DFT results

compound  space group  method  bulk elastic modulus [GPa]
ordered Sn$_{0.5}$Ge$_{2.5}$Pb  Cmm2, orthorhombic  PBEsol  48
CdZn3Se3Te  Pmm2  Stillinger-Weber (force field)  67
Fe1 Nb3 Ti2  R$\bar{3}$m, rhombohedral  PET-OMat-S (machine-learned potential)  158
Ta1 W1  Fd$\bar{3}$m, cubic  PET-OMAD-S (machine-learned potential)  234